Computed values

Calculations on a Mo-for-Si substitution (Mo_Si) in FeSi2 (P4/mmm) (on 1 of 16 sublattice sites) with MACE-MPA-0 (machine-learned potential) yield a substitution energy of 1.20 eV.

With DFT-PBEsol, we obtain for Se substituting for S (5-fold site) in RbUCuS3 (Cmcm) (1 in 18) a substitution energy of 0.40 eV.

With PET-OMat-S (machine-learned potential), we obtain for an Al-for-Mg substitution (Al_Mg) (site 2 of 2) in ordered Mg0.625Zn0.375O (I4/mmm) (on 1 of 10 sublattice sites) a substitution energy of 1.10 eV.

With DFT-r2SCAN, we obtain for a Ga-for-Si substitution (Ga_Si) (next to 5 Ir and 4 Ta) in TaIrSi (P2_1/m) (on 1 of 12 sublattice sites) a substitution energy of 1.14 eV.